crystal	case	functional	remark	result
polar orthorhombic (Pca21) HfO2 with La on 3.12% of the cation sites and P on 3.12% of the cation sites	stress-free, one quasi-random Hf30LaPO64 cell	r²SCAN+rVV10	-	volume per cation site 33.59 Å³; mean polar displacement of the anions from their fluorite sites 0.256 Å
polar orthorhombic (Pca21) ZrO2 with La on 3.12% of the cation sites, Sc on 3.12% of the cation sites and compensating vacancies on 1.56% of the O sites	stress-free, one quasi-random Zr30LaScO63 cell, uniform polarization reversal with the polar and spacer layers swapping roles	r²SCAN+rVV10	-	volume per cation site (at the transition state) 34.25 Å³; calculated band gap (at the transition state) 3.99 eV
polar orthorhombic (Pca21) Hf0.75Zr0.25O2 with Sc on 6.25% of the cation sites and compensating vacancies on 1.56% of the O sites	stress-free, one quasi-random Hf23Zr7Sc2O63 cell, uniform polarization reversal through the tetragonal structure	r²SCAN+rVV10	-	volume per cation site (at the transition state) 33.24 Å³; calculated band gap (at the transition state) 4.52 eV
polar Pca2₁ Hf0.75Zr0.25O2 containing Mg on 6.25% of cation sites together with compensating O-site vacancies on 3.12% of O sites	stress-free, one quasi-random Hf23Zr7Mg2O62 cell	r²SCAN+rVV10	-	volume per cation site 33.23 Å³; mean polar displacement of the anions from their fluorite sites 0.249 Å
polar Pca2₁ ZrO2 containing Zn on 3.12% of cation sites together with compensating O-site vacancies on 1.56% of O sites	(111) film at -2% biaxial strain, one quasi-random Zr31ZnO63 cell, uniform polarization reversal with oxygen crossing the cation planes, through Pbcm	r²SCAN+rVV10	-	volume per cation site (at the transition state) 32.65 Å³; calculated band gap (at the transition state) 3.67 eV
wurtzite ZnO with Y on 12.5% of the cation sites and compensating vacancies on 6.25% of the cation sites	stress-free, one quasi-random Zn39Y6O48 cell	r²SCAN+rVV10	-	volume per cation site 23.85 Å³; c/a ratio 1.609; mean internal parameter u 0.3772
wurtzite ZnO with Li on 8.33% of the cation sites and B on 8.33% of the cation sites	stress-free, one quasi-random Zn40Li4B4O48 cell, lowest unconstrained path found for polarization reversal in 48 formula units	r²SCAN+rVV10	-	volume per cation site (at the transition state) 22.71 Å³; c/a ratio (at the transition state) 1.621; calculated band gap (at the transition state) 1.35 eV
lithium- and zirconium-codoped wurtzite GaN, with 12.5% and 25% of cation sites occupied, respectively	stress-free, one quasi-random Ga30Zr12Li6N48 cell, uniform polarization reversal through the layered hexagonal structure	r²SCAN+rVV10	-	volume per cation site (at the transition state) 23.79 Å³; c/a ratio (at the transition state) 1.333; calculated band gap (at the transition state) 1.80 eV
antipolar orthorhombic Pbca HfO2 with a lanthanum cation fraction of 12.5% and a compensating oxygen-vacancy concentration of 3.12% of O sites	clamped to the polar phase's (111) plane at 0% biaxial strain, in its own lowest orientation, one quasi-random Hf28La4O62 cell	r²SCAN+rVV10	-	volume per cation site 34.38 Å³; mean in-plane stress (positive if tensile) 0.7 GPa
La,V co-doped antipolar orthorhombic Pbca HfO2 with 9.38% La and 9.38% V on the cation sites	stress-free, one quasi-random Hf26La3V3O64 cell	r²SCAN+rVV10	-	volume per cation site 33.51 Å³
polar Pca2₁ ZrO2 containing Ga on 6.25% of cation sites together with compensating O-site vacancies on 1.56% of O sites	(001) film at +2% biaxial strain, one quasi-random Zr30Ga2O63 cell, lowest unconstrained path found for polarization reversal in 32 formula units	r²SCAN+rVV10	-	volume per cation site (at the transition state) 34.73 Å³; calculated band gap (at the transition state) 4.04 eV
calcium-doped ZnS, hexagonal BN-like polymorph with planarity enforced, 16.7% cation-site doping	stress-free, one quasi-random Zn40Ca8S48 cell	r²SCAN+rVV10	-	volume per cation site 41.21 Å³; c/a ratio 1.413
Ca,W-codoped polar orthorhombic HfO2 (Pca2₁) with 3.12% Ca and 3.12% W on the cation sites	stress-free, one quasi-random Hf30CaWO64 cell, uniform polarization reversal through the tetragonal structure	r²SCAN+rVV10	-	volume per cation site (at the transition state) 33.38 Å³; calculated band gap (at the transition state) 3.18 eV
Al0.75Sc0.25N, layered hexagonal, buckling suppressed by constraint, cation-site dopants Mg (4.17%) and Hf (4.17%)	stress-free, one quasi-random Al32Sc12Hf2Mg2N48 cell	r²SCAN+rVV10	-	volume per cation site 21.76 Å³; c/a ratio 1.251
layered hexagonal (held flat) AlN with B on 4.17% of the cation sites and Gd on 4.17% of the cation sites	stress-free, one quasi-random Al44B2Gd2N48 cell	r²SCAN+rVV10	-	volume per cation site 19.90 Å³; c/a ratio 1.299
La,V co-doped antipolar orthorhombic Pbca ZrO2 with 6.25% La and 6.25% V on the cation sites	stress-free, one quasi-random Zr28La2V2O64 cell	r²SCAN+rVV10	-	volume per cation site 34.09 Å³
tetragonal (P42/nmc) Hf0.75Zr0.25O2 doped with 3.12 at.% Si (cation basis)	stress-free, one quasi-random Hf23Zr8SiO64 cell	r²SCAN+rVV10	the tetragonal cell is distorted, and is tetragonal only on average; the atoms moved further after the cell was relaxed, which leaves some stress	volume per cation site 33.04 Å³
tetragonal (P42/nmc) HfO2 with Mg on 3.12% of the cation sites, compensating vacancies on 1.56% of the O sites and uncompensated vacancies on 3.12% of the O sites	stress-free, one quasi-random Hf31MgO61 cell	r²SCAN+rVV10	the tetragonal cell is distorted, and is tetragonal only on average; the atoms moved further after the cell was relaxed, which leaves some stress	volume per cation site 32.78 Å³
beryllium- and zirconium-codoped wurtzite GaN, with 8.33% and 8.33% of cation sites occupied, respectively	stress-free, one quasi-random Ga40Be4Zr4N48 cell, lowest unconstrained path found for polarization reversal in 48 formula units	r²SCAN+rVV10	-	volume per cation site (at the transition state) 23.17 Å³; c/a ratio (at the transition state) 1.621; calculated band gap (at the transition state) 2.21 eV
calcium- and hafnium-codoped wurtzite Al0.75Sc0.25N, with 8.33% and 8.33% of cation sites occupied, respectively	stress-free, one quasi-random Al28Sc12Hf4Ca4N48 cell, uniform polarization reversal through the layered hexagonal structure	r²SCAN+rVV10	-	volume per cation site (at the transition state) 23.12 Å³; c/a ratio (at the transition state) 1.272; calculated band gap (at the transition state) 1.86 eV
layered hexagonal (held flat) AlN with Ca on 16.7% of the cation sites and Zr on 16.7% of the cation sites	clamped to the wurtzite phase's (0001) plane at +1% biaxial strain, one quasi-random Al32Ca8Zr8N48 cell	r²SCAN+rVV10	-	volume per cation site 22.29 Å³; c/a ratio 1.383; mean in-plane stress (positive if tensile) -16.9 GPa
layered hexagonal (held flat) ZnO with Li on 25% of the cation sites and Al on 25% of the cation sites	stress-free, one quasi-random Zn24Li12Al12O48 cell	r²SCAN+rVV10	-	volume per cation site 20.74 Å³; c/a ratio 1.244
magnesium- and hafnium-codoped wurtzite AlN, with 8.33% and 8.33% of cation sites occupied, respectively	(0001) film at +3% biaxial strain, one quasi-random Al40Mg4Hf4N48 cell, lowest unconstrained path found for polarization reversal in 48 formula units	r²SCAN+rVV10	-	volume per cation site (at the transition state) 22.40 Å³; c/a ratio (at the transition state) 1.484; calculated band gap (at the transition state) 2.85 eV
polar Pca2₁ ZrO2 containing Nd on 6.25% of cation sites together with compensating O-site vacancies on 1.56% of O sites	(001) film at 0% biaxial strain, one quasi-random Zr30Nd2O63 cell, lowest unconstrained path found for polarization reversal in 32 formula units	r²SCAN+rVV10	4f levels left out	volume per cation site (at the transition state) 34.56 Å³; calculated band gap (at the transition state) 3.86 eV
polar Pca2₁ HfO2 containing Al on 12.5% of cation sites together with compensating O-site vacancies on 3.12% of O sites	(001) film at -2% biaxial strain, one quasi-random Hf28Al4O62 cell, lowest unconstrained path found for polarization reversal in 32 formula units	r²SCAN+rVV10	a more distorted form of the stress-free polar phase is lower	volume per cation site (at the transition state) 31.93 Å³; calculated band gap (at the transition state) 4.46 eV
Y,V-codoped polar orthorhombic HfO2 (Pca2₁) with 3.12% Y and 3.12% V on the cation sites	stress-free, one quasi-random Hf30YVO64 cell, uniform polarization reversal through the tetragonal structure	r²SCAN+rVV10	the tetragonal structure is distorted	volume per cation site (at the transition state) 33.47 Å³; calculated band gap (at the transition state) 2.47 eV
AlN, layered hexagonal, buckling suppressed by constraint, cation-site dopants Sr (12.5%) and Ge (12.5%)	stress-free, one quasi-random Al36Sr6Ge6N48 cell	r²SCAN+rVV10	-	volume per cation site 21.94 Å³; c/a ratio 1.276
polar orthorhombic (Pca21) ZrO2 with La on 6.25% of the cation sites and compensating vacancies on 1.56% of the O sites	(001) film at +1% biaxial strain, one quasi-random Zr30La2O63 cell, uniform polarization reversal with oxygen crossing the cation planes, through Pbcm	r²SCAN+rVV10	-	volume per cation site (at the transition state) 34.20 Å³; calculated band gap (at the transition state) 3.68 eV
Hf0.5Zr0.5O2 in the antipolar Pbca structure with a cation-site Sn doping level of 6.25%	clamped to the polar phase's (111) plane at +2% biaxial strain, in its own lowest orientation, one quasi-random Hf15Zr15Sn2O64 cell	r²SCAN+rVV10	-	volume per cation site 34.12 Å³; mean in-plane stress (positive if tensile) 8.5 GPa
polar Pca2₁ ZrO2 containing Lu on 6.25% of cation sites together with compensating O-site vacancies on 1.56% of O sites	clamped to the polar phase's (111) plane at -2% biaxial strain, in its own lowest orientation, one quasi-random Zr30Lu2O63 cell	r²SCAN+rVV10	-	volume per cation site 33.42 Å³; mean in-plane stress (positive if tensile) -7.6 GPa
polar Pca2₁ HfO2 containing Gd on 12.5% of cation sites together with compensating O-site vacancies on 3.12% of O sites	(001) film at 0% biaxial strain, one quasi-random Hf28Gd4O62 cell, uniform polarization reversal with oxygen crossing the cation planes, through Pbcm	r²SCAN+rVV10	4f levels left out	volume per cation site (at the transition state) 33.60 Å³; calculated band gap (at the transition state) 3.76 eV
polar orthorhombic (Pca21) HfO2 with Se on 3.12% of the anion sites	stress-free, Hf32O62Se2 cell, uniform polarization reversal with the polar and spacer layers swapping roles	r²SCAN+rVV10	-	volume per cation site (at the transition state) 36.21 Å³; calculated band gap (at the transition state) 3.01 eV